Relaxed structures from a DFT study of these cases:
- Fe on Ga's site with added H near the interface of Si3N4 on the polar faces of GaN
- Fe on Ga's site near the interface of Si3N4 on the polar faces of GaN

They can include metastable forms and reference structures, such as a clean host or a free molecule. Learned potentials proposed many of the starting structures, and made any amorphous part.

A periodic cell (FeGa74H22N146Si50, net moment 2 μB), relaxed in r2SCAN:
293
Lattice="11.4786 0 0 -0.4415 11.4701 0 -0.2932 -0.2245 23.9293" pbc="T T T"
H 7.209 10.314 0.014
N 10.159 1.234 0.436
N 0.033 6.627 0.539
N 9.183 4.404 0.683
N 1.687 0.435 0.827
N 6.99 1.969 0.789
N 3.838 2.715 0.84
N 0.762 3.566 0.834
N 6.13 4.98 0.765
N 2.169 8.855 0.815
N 10.536 9.635 0.765
N 4.301 11.093 0.781
N 3.059 5.772 0.854
N 8.299 7.352 0.914
N 5.259 8.076 0.88
N 7.408 10.407 0.999
Ga 8.733 2.501 1.248
Ga 0.403 1.678 1.35
Ga 10.131 7.837 1.328
Ga 9.226 10.973 1.295
Ga 6.524 0.279 1.446
Ga 5.69 3.172 1.41
Ga 10.949 4.871 1.416
Ga 4.75 6.261 1.411
Ga 1.788 7.027 1.351
Ga 0.843 10.182 1.364
Ga 3.371 0.902 1.452
Ga 2.583 4.086 1.465
Ga 7.844 5.558 1.456
Ga 6.993 8.614 1.538
Ga 3.917 9.338 1.483
N 0.355 1.743 3.324
N 8.791 2.508 3.263
N 10.966 4.827 3.333
N 1.697 7.086 3.333
N 10.104 7.839 3.286
N 0.82 10.123 3.337
N 9.213 10.942 3.272
N 6.526 0.203 3.395
N 3.473 0.949 3.399
N 5.652 3.261 3.369
N 2.569 4.002 3.407
N 7.872 5.546 3.372
N 4.814 6.317 3.381
N 6.996 8.612 3.44
N 3.913 9.365 3.4
Ga 10.528 9.646 3.931
Ga 1.68 0.452 3.971
Ga 10.09 1.241 3.972
Ga 7.011 1.997 3.961
Ga 3.9 2.734 4.028
Ga 0.802 3.507 3.997
Ga 9.209 4.269 3.981
Ga 6.101 5.03 4.019
Ga 3.024 5.806 3.981
Ga -0.046 6.598 3.993
Ga 8.344 7.335 3.993
Ga 2.125 8.857 3.999
Ga 7.446 10.426 3.982
Ga 5.229 8.084 4.052
Ga 4.34 11.157 4.054
N 1.687 0.465 5.941
N 10.092 1.235 5.933
N 7.008 1.988 5.933
N 9.215 4.279 5.933
N 3.023 5.804 5.946
N -0.052 6.572 5.933
N 8.327 7.342 5.927
N 2.142 8.865 5.943
N 10.523 9.646 5.88
N 7.433 10.412 5.928
N 3.902 2.742 5.979
N 0.809 3.506 5.954
N 6.114 5.033 5.961
N 5.227 8.096 5.987
N 4.337 11.16 5.999
Ga 10.098 7.856 6.537
Ga 9.192 10.924 6.549
Ga 6.555 0.208 6.601
Ga 3.441 0.966 6.624
Ga 0.376 1.726 6.621
Ga 8.764 2.496 6.587
Ga 5.673 3.245 6.593
Ga 2.576 4.024 6.599
Ga 10.983 4.791 6.588
Ga 7.883 5.558 6.562
Ga 4.785 6.301 6.599
Ga 1.714 7.087 6.588
Ga 7.004 8.628 6.57
Ga 3.895 9.369 6.615
Ga 0.827 10.149 6.564
N 8.762 2.508 8.543
N 5.669 3.245 8.545
N 11 4.798 8.543
N 7.883 5.579 8.501
N 4.79 6.292 8.547
N 1.725 7.095 8.535
N 10.106 7.865 8.468
N 7.004 8.635 8.519
N 0.914 10.145 8.537
N 9.126 10.954 8.505
N 6.533 0.202 8.565
N 3.441 0.976 8.582
N 0.384 1.718 8.602
N 2.577 4.022 8.559
N 3.909 9.354 8.557
Fe 10.562 9.743 8.733
Ga 9.21 4.314 9.124
Ga -0.054 6.625 9.131
Ga 8.356 7.375 9.114
Ga 5.248 8.083 9.14
Ga 10.078 1.217 9.204
Ga 6.994 1.984 9.186
Ga 3.9 2.758 9.215
Ga 0.832 3.513 9.238
Ga 6.135 5.026 9.155
Ga 3.014 5.804 9.199
Ga 2.152 8.857 9.24
Ga 7.431 10.405 9.203
Ga 4.312 11.146 9.175
Ga 1.705 0.432 9.293
H 10.676 10.054 10.708
N 8.373 7.408 11.036
N 10.06 1.244 11.149
N 9.207 4.358 11.052
N 6.154 5.003 11.107
N 3.008 5.817 11.149
N -0.056 6.67 11.058
N 5.262 8.056 11.081
N 4.283 11.104 11.117
N 6.997 1.974 11.159
N 3.905 2.777 11.173
N 0.83 3.538 11.239
N 2.151 8.857 11.207
N 7.444 10.413 11.182
N 1.732 0.434 11.286
Ga 10.969 4.89 11.648
Ga 6.477 0.17 11.72
Ga 8.778 2.584 11.695
Ga 7.885 5.645 11.712
Ga 4.804 6.262 11.707
Ga 7.013 8.6 11.713
N 10.578 9.823 11.726
Ga 5.678 3.237 11.775
Ga 1.682 7.07 11.826
Ga 10.105 7.918 11.767
Ga 3.951 9.289 11.756
Ga 3.508 0.988 11.858
Ga 0.354 1.72 11.856
Ga 2.605 4.066 11.925
Ga 9.076 11.07 12.009
Ga 1.018 10.143 12.148
H 0.208 1.53 13.395
H 3.808 1.145 13.451
N 6.105 0.002 13.554
N 8.946 2.951 13.555
N 10.806 5.196 13.587
N 8.082 5.771 13.633
N 5.016 6.104 13.605
N 6.994 8.277 13.602
N 10 7.794 13.66
N 2.951 4.278 13.804
N 1.407 7.141 13.752
N 4.075 8.676 13.756
N 5.579 3.144 13.864
N 9.016 0.009 13.98
H -0.006 4.523 13.996
N 1.63 9.829 14.021
H 6.55 3.39 14.093
Si 9.158 4.573 14.08
H 4.277 9.614 14.138
Si 8.405 7.409 14.165
Si 5.506 7.607 14.202
Si -0.209 6.828 14.283
Si 4.558 4.651 14.358
H 0.45 2.654 14.461
Si 2.409 8.326 14.507
H 9.317 10.98 14.528
Si 5.571 1.335 14.571
Si 6.944 11.19 14.645
Si 8.819 1.735 14.737
N 0.555 3.393 15.162
N 7.236 1.388 15.294
Si 2.178 3.903 15.272
Si 0.909 10.598 15.292
N 1.519 0.806 15.521
N 9.21 4.327 15.748
N 10.677 10.638 15.692
N 3.374 2.733 15.85
N 4.649 0.448 15.912
N 10.092 1.837 15.924
N 5.699 7.644 15.915
N 8.47 7.852 15.871
N 6.586 10.172 15.938
N -0.38 6.781 16.031
N 4.712 4.829 16.091
Si 10.618 3.459 16.181
N 2.812 8.031 16.192
Si -0.107 0.803 16.294
Si 3.022 1.174 16.29
H 9.04 5.113 16.363
N 1.956 5.25 16.405
Si 7.042 8.585 16.451
Si 9.809 7.578 16.909
Si 4.385 7.92 16.917
N 1.293 10.025 16.926
Si 5.267 10.86 16.931
Si 4.543 3.337 16.985
H 6.42 2.051 17.065
Si 3.453 5.39 17.208
Si 0.506 5.745 17.166
Si -0.364 10.194 17.318
N 4.252 9.57 17.546
N 11.076 4.204 17.623
Si 2.517 9.158 17.623
N 5.697 2.354 17.724
H 6.815 6.04 17.843
N 2.593 1.349 17.936
N -0.147 0.314 18.015
N 10.304 8.909 17.952
N 9.401 6.428 18.098
N 4.074 6.689 18.113
N 6.857 0.116 18.181
N 3.5 3.996 18.202
N 7.088 8.762 18.162
H 2.048 0.608 18.349
N 0.611 6.741 18.601
H 8.739 2.134 18.665
Si 7.929 5.985 18.802
Si 2.674 2.728 18.941
Si 7.374 10.355 18.889
N 9.641 2.199 19.131
Si 10.062 3.88 19.06
Si 5.916 1.27 19.158
N 8.356 4.419 19.341
Si 10.361 0.68 19.43
Si 10.571 6.505 19.382
N 2.114 8.84 19.352
N 8.98 10.665 19.513
Si 6.505 8.119 19.729
Si 10.112 9.289 19.657
Si 4.282 6.268 19.836
N 4.978 -0.071 19.956
N 1.298 3.021 19.967
Si 1.61 7.259 19.956
N 3.814 2.296 20.125
N 10.93 4.97 20.084
N 5.432 4.894 20.172
N 2.571 5.851 20.281
N 7.501 6.855 20.254
N 9.904 7.763 20.328
N 4.898 7.917 20.283
N 6.641 9.749 20.325
N 6.403 2.466 20.375
Si 7.117 4.031 20.442
N 2.144 0.313 20.513
Si 1.128 4.646 20.618
N -0.025 9.883 20.608
Si 1.721 10.058 20.595
Si 3.777 0.736 20.8
Si 4.898 3.361 20.761
Si 4.783 9.732 20.811
N 10.991 0.93 21.141
Si 1.132 1.592 21.058
H -0.384 10.699 21.122
Si 8.697 7.367 21.477
H 0.17 8.228 21.53
N 0.709 7.363 21.571
N 3.14 9.872 21.686
Si 7.264 10.093 21.922
N 8.364 0.285 22.144
N 7.364 4.297 22.178
N 0.777 4.825 22.325
N 8.209 8.744 22.323
N 4.517 3.635 22.417
N 9.548 6.022 22.365
N 5.532 10.146 22.41
H 7.562 0.824 22.495
N 4.08 0.938 22.475
Si 9.803 1.258 22.501
N 1.677 2.298 22.538
N 10.122 3.033 22.517
H 5.498 6.117 22.565
Si -0.161 6.232 22.652
Si 8.97 4.392 22.838
Si 5.787 4.72 22.946
Si 3.429 2.404 23.049
Si 0.382 3.349 23.043
Si 4.052 10.827 22.963
H 1.94 8.627 23.722
H 10.169 9.394 23.673
H 7.947 7.274 23.832
H 4.997 7.9 23.789

A periodic cell (FeGa74H22N146Si50, charge +1, net moment 1 μB), relaxed in r2SCAN:
293
Lattice="11.4786 0 0 -0.4415 11.4701 0 -0.2932 -0.2245 23.9293" pbc="T T T"
H 7.239 10.326 0.022
N 10.159 1.234 0.444
N 0.031 6.629 0.547
N 9.183 4.404 0.684
N 6.989 1.971 0.795
N 3.838 2.716 0.84
N 0.762 3.567 0.835
N 6.129 4.983 0.763
N 2.166 8.859 0.827
N 10.536 9.636 0.784
N 4.302 11.095 0.782
N 1.686 0.432 0.85
N 3.059 5.774 0.86
N 8.304 7.355 0.925
N 5.259 8.079 0.88
N 7.415 10.412 1.012
Ga 8.734 2.502 1.24
Ga 0.402 1.683 1.347
Ga 1.787 7.028 1.348
Ga 10.133 7.839 1.339
Ga 9.23 10.976 1.308
Ga 6.523 0.281 1.441
Ga 3.376 0.905 1.448
Ga 5.689 3.176 1.403
Ga 10.948 4.872 1.411
Ga 7.843 5.558 1.45
Ga 4.752 6.263 1.406
Ga 0.84 10.181 1.378
Ga 2.582 4.085 1.46
Ga 6.992 8.617 1.534
Ga 3.918 9.341 1.481
N 0.354 1.746 3.327
N 8.79 2.508 3.263
N 10.964 4.826 3.332
N 1.697 7.087 3.336
N 10.103 7.846 3.314
N 9.217 10.938 3.301
N 6.525 0.203 3.396
N 3.475 0.951 3.401
N 5.651 3.261 3.368
N 2.569 4.003 3.406
N 7.87 5.544 3.371
N 4.814 6.318 3.38
N 6.993 8.613 3.442
N 3.911 9.367 3.403
N 0.811 10.122 3.367
Ga 1.682 0.462 3.96
Ga 10.089 1.25 3.967
Ga 7.009 1.999 3.953
Ga 3.9 2.736 4.023
Ga 0.803 3.509 3.99
Ga 9.207 4.268 3.973
Ga 6.098 5.029 4.012
Ga 3.026 5.805 3.974
Ga -0.042 6.591 3.985
Ga 8.332 7.33 3.983
Ga 5.226 8.083 4.048
Ga 2.13 8.854 3.995
Ga 10.526 9.646 3.956
Ga 7.439 10.426 3.977
Ga 4.34 11.159 4.05
N 1.692 0.474 5.94
N 10.094 1.245 5.934
N 7.006 1.987 5.931
N 9.213 4.278 5.931
N 3.022 5.804 5.945
N -0.048 6.559 5.932
N 8.314 7.334 5.926
N 2.146 8.862 5.947
N 7.429 10.411 5.933
N 3.901 2.744 5.978
N 0.811 3.504 5.952
N 6.109 5.03 5.958
N 5.226 8.095 5.988
N 10.524 9.642 5.975
N 4.336 11.159 6
Ga 10.084 7.803 6.5
Ga 0.865 10.165 6.539
Ga 9.167 10.955 6.529
Ga 6.55 0.212 6.596
Ga 3.448 0.972 6.619
Ga 0.379 1.732 6.619
Ga 8.758 2.501 6.583
Ga 5.671 3.243 6.589
Ga 2.577 4.024 6.596
Ga 10.982 4.776 6.583
Ga 7.873 5.545 6.555
Ga 4.782 6.298 6.595
Ga 1.717 7.082 6.586
Ga 6.998 8.626 6.568
Ga 3.9 9.369 6.61
N 8.764 2.491 8.54
N 5.667 3.236 8.543
N 10.995 4.788 8.539
N 7.877 5.564 8.496
N 4.788 6.292 8.545
N 1.715 7.098 8.535
N 10.092 7.833 8.46
N 7.001 8.635 8.519
N 0.829 10.147 8.54
N 9.191 10.924 8.513
N 6.553 0.191 8.564
N 3.438 0.962 8.579
N 0.386 1.718 8.601
N 2.576 4.021 8.558
N 3.882 9.359 8.555
Fe 10.526 9.631 8.553
Ga 9.207 4.302 9.128
Ga -0.04 6.587 9.143
Ga 8.315 7.347 9.125
Ga 5.232 8.084 9.142
Ga 10.089 1.23 9.216
Ga 6.993 1.981 9.191
Ga 3.897 2.754 9.218
Ga 0.837 3.512 9.246
Ga 6.124 5.016 9.159
Ga 3.016 5.802 9.202
Ga 2.134 8.854 9.249
Ga 7.439 10.396 9.216
Ga 4.318 11.143 9.181
Ga 1.704 0.446 9.302
H 10.7 10.102 10.676
N 8.366 7.401 11.032
N 9.205 4.354 11.051
N 6.15 4.998 11.109
N 3.006 5.815 11.147
N -0.057 6.661 11.056
N 5.257 8.055 11.077
N 4.283 11.101 11.117
N 10.06 1.239 11.151
N 6.997 1.972 11.158
N 3.901 2.77 11.171
N 0.829 3.535 11.241
N 2.144 8.856 11.202
N 7.446 10.41 11.181
N 1.72 0.426 11.275
Ga 6.473 0.172 11.728
Ga 8.774 2.583 11.702
Ga 10.966 4.881 11.659
Ga 7.879 5.636 11.721
Ga 4.802 6.259 11.712
Ga 7.007 8.597 11.716
N 10.577 9.817 11.657
Ga 5.672 3.23 11.782
Ga 1.682 7.064 11.831
Ga 10.101 7.909 11.753
Ga 3.949 9.288 11.762
Ga 3.498 0.982 11.867
Ga 0.354 1.719 11.865
Ga 2.607 4.063 11.933
Ga 9.073 11.069 12.014
Ga 1.019 10.139 12.15
H 3.727 1.117 13.444
H 0.213 1.511 13.399
N 6.112 0.02 13.561
N 8.951 2.954 13.555
N 10.805 5.203 13.588
N 8.088 5.777 13.634
N 5.02 6.105 13.605
N 10.002 7.811 13.643
N 6.994 8.281 13.597
N 1.407 7.143 13.748
N 2.955 4.282 13.803
N 4.074 8.681 13.751
N 5.582 3.14 13.869
N 9.028 0.004 13.976
H -0.005 4.533 14.007
N 1.619 9.828 14.013
H 6.554 3.393 14.088
Si 9.159 4.577 14.086
H 4.274 9.617 14.14
Si 8.407 7.418 14.163
Si 5.507 7.61 14.205
Si -0.21 6.837 14.282
Si 4.561 4.654 14.364
H 0.456 2.656 14.464
Si 2.407 8.328 14.508
H 9.329 10.979 14.532
Si 5.605 1.345 14.6
Si 6.955 11.188 14.647
Si 8.834 1.738 14.74
N 0.557 3.402 15.155
N 7.258 1.387 15.305
Si 2.181 3.908 15.274
Si 0.909 10.602 15.291
N 1.524 0.81 15.52
N 10.679 10.643 15.691
N 3.378 2.739 15.849
N 9.212 4.328 15.751
N 4.661 0.459 15.914
N 10.104 1.84 15.923
N 5.701 7.648 15.914
N 8.474 7.859 15.865
N 6.59 10.173 15.938
N -0.381 6.788 16.026
N 4.715 4.834 16.093
Si 10.624 3.464 16.184
N 2.814 8.035 16.188
Si -0.098 0.805 16.3
Si 3.027 1.18 16.29
H 9.039 5.11 16.37
N 1.958 5.256 16.402
Si 7.045 8.587 16.454
Si 9.81 7.582 16.91
Si 4.386 7.924 16.918
N 1.294 10.025 16.921
Si 5.273 10.863 16.936
Si 4.545 3.343 16.99
H 6.434 2.066 17.081
Si 3.452 5.394 17.211
Si 0.508 5.751 17.166
Si -0.362 10.195 17.317
N 4.253 9.574 17.542
N 11.081 4.209 17.623
Si 2.518 9.162 17.624
N 5.7 2.361 17.73
H 6.815 6.042 17.844
N 2.597 1.353 17.934
N -0.142 0.315 18.016
N 10.304 8.912 17.952
N 9.402 6.429 18.096
N 4.073 6.694 18.113
N 6.858 0.118 18.182
N 3.499 4 18.203
N 7.09 8.764 18.163
H 2.054 0.609 18.348
N 0.611 6.746 18.599
H 8.739 2.137 18.675
Si 7.93 5.986 18.803
Si 2.675 2.73 18.943
Si 7.376 10.357 18.892
N 9.646 2.202 19.129
Si 10.065 3.882 19.062
Si 5.916 1.271 19.162
N 8.358 4.42 19.342
Si 10.363 0.681 19.431
Si 10.571 6.507 19.382
N 2.115 8.843 19.352
N 8.982 10.667 19.513
Si 6.506 8.12 19.73
Si 10.113 9.291 19.658
Si 4.283 6.271 19.837
N 4.98 -0.072 19.959
N 1.301 3.023 19.971
Si 1.611 7.263 19.956
N 3.818 2.295 20.124
N 10.932 4.973 20.085
N 5.433 4.896 20.174
N 2.571 5.854 20.282
N 7.502 6.855 20.256
N 9.903 7.765 20.328
N 4.899 7.918 20.284
N 6.643 9.749 20.327
N 6.405 2.467 20.38
Si 7.119 4.032 20.442
N 2.145 0.314 20.512
Si 1.13 4.649 20.619
N -0.024 9.884 20.61
Si 1.721 10.06 20.595
Si 3.778 0.736 20.8
Si 4.9 3.362 20.762
Si 4.784 9.73 20.813
N 10.992 0.932 21.142
Si 1.133 1.593 21.058
H -0.384 10.699 21.123
Si 8.696 7.368 21.478
H 0.169 8.231 21.531
N 0.709 7.365 21.573
N 3.14 9.872 21.688
Si 7.264 10.091 21.924
N 8.365 0.283 22.147
N 7.364 4.3 22.179
N 0.778 4.827 22.328
N 8.21 8.743 22.332
N 4.516 3.637 22.418
N 9.548 6.023 22.369
N 5.534 10.144 22.414
H 7.559 0.829 22.475
N 4.08 0.938 22.477
Si 9.803 1.258 22.497
N 1.676 2.296 22.543
N 10.121 3.032 22.522
H 5.496 6.123 22.566
Si -0.162 6.234 22.65
Si 8.97 4.394 22.836
Si 5.786 4.724 22.941
Si 3.429 2.405 23.047
Si 0.382 3.349 23.042
Si 4.053 10.827 22.961
H 1.93 8.639 23.733
H 10.169 9.395 23.692
H 7.962 7.283 23.842
H 4.998 7.906 23.789

A periodic cell (FeGa74H22N146Si50, charge -2, net moment 2 μB), relaxed in r2SCAN:
293
Lattice="11.4786 0 0 -0.4415 11.4701 0 -0.2932 -0.2245 23.9293" pbc="T T T"
H 7.185 10.325 0.007
N 10.158 1.227 0.433
N 0.034 6.618 0.531
N 9.181 4.396 0.678
N 1.684 0.43 0.811
N 6.988 1.962 0.778
N 3.837 2.709 0.834
N 0.761 3.559 0.829
N 6.13 4.973 0.757
N 3.059 5.768 0.838
N 2.167 8.851 0.805
N 10.533 9.63 0.753
N 4.3 11.087 0.779
N 8.293 7.347 0.901
N 5.255 8.071 0.87
N 7.403 10.405 0.989
Ga 8.729 2.495 1.254
Ga 1.787 7.024 1.349
Ga 10.127 7.831 1.319
Ga 9.221 10.967 1.293
Ga 0.402 1.671 1.353
Ga 5.69 3.166 1.41
Ga 10.948 4.865 1.415
Ga 4.748 6.256 1.408
Ga 0.839 10.179 1.361
Ga 6.522 0.278 1.453
Ga 3.366 0.896 1.451
Ga 2.583 4.084 1.462
Ga 7.843 5.554 1.453
Ga 6.989 8.612 1.532
Ga 3.913 9.333 1.484
N 0.352 1.742 3.316
N 8.787 2.509 3.257
N 10.963 4.825 3.325
N 1.694 7.088 3.321
N 10.1 7.833 3.266
N 0.815 10.123 3.323
N 9.208 10.945 3.258
N 6.522 0.205 3.392
N 3.468 0.95 3.391
N 5.65 3.261 3.362
N 2.566 4.004 3.398
N 7.869 5.546 3.364
N 4.811 6.319 3.371
N 6.992 8.615 3.428
N 3.908 9.367 3.394
Ga 10.52 9.641 3.929
Ga 1.674 0.45 3.979
Ga 10.086 1.24 3.977
Ga 7.008 1.999 3.972
Ga 3.896 2.735 4.031
Ga 0.799 3.507 4
Ga 9.207 4.27 3.986
Ga 6.098 5.033 4.021
Ga 3.02 5.81 3.985
Ga -0.051 6.6 3.993
Ga 8.341 7.339 3.992
Ga 2.118 8.86 4.004
Ga 7.446 10.428 3.99
Ga 5.226 8.089 4.054
Ga 4.335 11.16 4.06
N 1.682 0.473 5.93
N 10.086 1.243 5.922
N 7.004 1.996 5.93
N 0.805 3.513 5.947
N 9.212 4.285 5.927
N 3.018 5.814 5.938
N -0.054 6.575 5.921
N 8.318 7.349 5.913
N 2.133 8.875 5.934
N 10.509 9.639 5.856
N 7.431 10.422 5.922
N 3.899 2.751 5.971
N 6.109 5.042 5.954
N 5.222 8.11 5.979
N 4.331 11.17 5.994
Ga 6.554 0.214 6.611
Ga 3.432 0.974 6.634
Ga 0.368 1.729 6.626
Ga 8.763 2.501 6.602
Ga 5.67 3.254 6.601
Ga 2.572 4.032 6.602
Ga 10.981 4.801 6.597
Ga 7.883 5.571 6.565
Ga 4.779 6.317 6.598
Ga 1.706 7.101 6.593
Ga 10.092 7.862 6.56
Ga 7.004 8.639 6.576
Ga 3.882 9.38 6.623
Ga 0.802 10.159 6.589
Ga 9.202 10.926 6.579
N 8.755 2.534 8.547
N 5.669 3.268 8.541
N 11.001 4.805 8.545
N 7.877 5.595 8.492
N 4.78 6.319 8.534
N 1.721 7.105 8.532
N 10.092 7.847 8.455
N 7.003 8.648 8.516
N 1.009 10.18 8.516
N 9.075 11.011 8.495
N 6.518 0.223 8.563
N 3.439 1.008 8.578
N 0.378 1.744 8.591
N 2.576 4.039 8.551
N 3.918 9.368 8.556
Fe 10.626 9.864 8.733
Ga 9.204 4.333 9.126
Ga 6.132 5.058 9.14
Ga -0.073 6.654 9.125
Ga 8.373 7.398 9.111
Ga 5.253 8.107 9.143
Ga 10.075 1.217 9.204
Ga 6.989 2 9.201
Ga 3.902 2.777 9.221
Ga 0.831 3.527 9.238
Ga 3.009 5.819 9.197
Ga 2.154 8.87 9.247
Ga 7.428 10.426 9.207
Ga 4.301 11.17 9.18
Ga 1.688 0.438 9.286
H 10.68 10.092 10.69
N 8.374 7.437 11.041
N 9.2 4.379 11.057
N 6.151 5.076 11.066
N 3.009 5.836 11.141
N -0.053 6.687 11.06
N 5.263 8.104 11.082
N 4.279 11.142 11.114
N 10.051 1.273 11.151
N 6.983 2.002 11.17
N 3.909 2.804 11.162
N 0.831 3.557 11.237
N 2.16 8.875 11.22
N 7.433 10.445 11.184
N 1.717 0.455 11.264
Ga 10.97 4.907 11.64
Ga 8.764 2.601 11.702
Ga 7.876 5.675 11.703
Ga 4.802 6.313 11.701
Ga 7.018 8.636 11.718
N 10.578 9.846 11.722
Ga 6.462 0.196 11.76
Ga 0.35 1.733 11.846
Ga 5.679 3.314 11.786
Ga 1.687 7.086 11.823
Ga 10.112 7.95 11.755
Ga 3.955 9.338 11.765
Ga 3.484 1.019 11.867
Ga 2.616 4.079 11.926
Ga 9.077 11.087 11.992
Ga 1.012 10.17 12.132
H 3.716 1.104 13.444
H 0.217 1.54 13.389
N 8.959 2.946 13.568
N 10.812 5.201 13.586
N 8.087 5.782 13.632
N 4.923 6.249 13.601
N 7.013 8.312 13.616
N 5.666 11.339 13.588
N 5.663 3.496 13.699
N 10.009 7.8 13.662
N 2.962 4.302 13.803
N 1.419 7.148 13.756
N 4.073 8.77 13.778
N 9.027 -0.004 13.977
H 6.62 3.697 13.983
H 0.002 4.526 13.988
N 1.607 9.827 14.028
Si 9.161 4.575 14.075
H 4.248 9.723 14.134
Si 8.412 7.415 14.161
Si 5.495 7.698 14.204
Si 4.589 4.735 14.302
Si -0.198 6.832 14.276
H 0.456 2.644 14.447
Si 2.419 8.343 14.502
H 9.337 10.971 14.506
Si 5.505 1.201 14.627
Si 8.801 1.714 14.737
Si 6.961 11.141 14.663
N 0.569 3.381 15.151
N 7.238 1.329 15.302
Si 2.205 3.875 15.256
Si 0.903 10.583 15.307
N 1.508 0.786 15.556
N 9.226 4.331 15.745
N 10.673 10.614 15.719
N 10.09 1.825 15.931
N 3.361 2.683 15.856
N 5.705 7.634 15.923
N 8.482 7.835 15.88
N 4.602 0.291 16.017
N -0.366 6.772 16.035
N 6.6 10.142 15.985
N 4.704 4.816 16.066
Si 10.63 3.445 16.163
N 2.825 8.029 16.195
Si -0.116 0.786 16.304
Si 3.025 1.124 16.323
H 9.074 5.117 16.361
N 1.966 5.221 16.412
Si 7.052 8.558 16.468
Si 4.563 3.303 16.929
Si 9.822 7.564 16.909
Si 4.391 7.878 16.93
N 1.302 10.007 16.949
H 6.409 1.976 17.025
Si 5.254 10.782 16.981
Si 3.468 5.347 17.201
Si 0.518 5.724 17.16
Si -0.353 10.178 17.336
N 11.078 4.182 17.618
Si 2.53 9.129 17.632
N 4.279 9.483 17.638
N 5.708 2.314 17.697
H 6.817 6.025 17.846
N -0.15 0.294 18.035
N 2.581 1.322 17.963
N 10.316 8.889 17.969
N 9.407 6.413 18.1
N 4.075 6.645 18.117
N 6.868 0.078 18.204
N 3.536 3.956 18.189
N 7.111 8.724 18.185
H 2.016 0.596 18.372
H 8.763 2.107 18.619
N 0.617 6.713 18.605
Si 7.936 5.969 18.799
Si 2.683 2.712 18.933
Si 7.384 10.322 18.902
Si 10.066 3.858 19.049
Si 5.928 1.248 19.14
N 9.635 2.177 19.14
N 8.358 4.4 19.334
Si 10.358 0.66 19.44
Si 10.575 6.482 19.38
N 2.108 8.814 19.368
N 8.985 10.639 19.537
Si 6.505 8.089 19.739
Si 10.12 9.267 19.668
Si 4.282 6.241 19.832
N 4.978 -0.084 19.959
N 1.298 3.004 19.961
Si 1.613 7.234 19.959
N 3.797 2.287 20.146
N 10.927 4.946 20.082
N 5.437 4.876 20.176
N 2.571 5.823 20.285
N 7.507 6.826 20.263
N 9.912 7.739 20.333
N 4.9 7.883 20.299
N 6.638 9.72 20.335
N 6.398 2.45 20.361
Si 7.117 4.012 20.433
N 2.144 0.289 20.528
Si 1.126 4.623 20.612
N -0.024 9.861 20.633
Si 1.723 10.035 20.605
Si 3.777 0.723 20.799
Si 4.899 3.343 20.756
Si 4.785 9.714 20.81
N 10.992 0.916 21.146
Si 1.135 1.578 21.055
H -0.381 10.683 21.136
Si 8.702 7.343 21.477
H 0.18 8.209 21.536
N 0.715 7.341 21.576
N 3.145 9.851 21.694
Si 7.266 10.07 21.926
N 8.366 0.264 22.149
N 7.368 4.275 22.171
N 0.776 4.808 22.32
N 8.214 8.722 22.322
N 4.524 3.619 22.415
N 9.55 6.001 22.364
N 5.534 10.13 22.413
H 7.569 0.797 22.518
N 4.082 0.923 22.475
Si 9.805 1.244 22.505
N 1.679 2.287 22.535
N 10.123 3.018 22.515
H 5.508 6.102 22.555
Si -0.159 6.214 22.652
Si 8.971 4.375 22.836
Si 5.792 4.705 22.94
Si 3.431 2.391 23.045
Si 0.383 3.334 23.041
Si 4.055 10.814 22.965
H 1.941 8.623 23.713
H 10.166 9.391 23.661
H 7.938 7.273 23.82
H 4.99 7.898 23.78
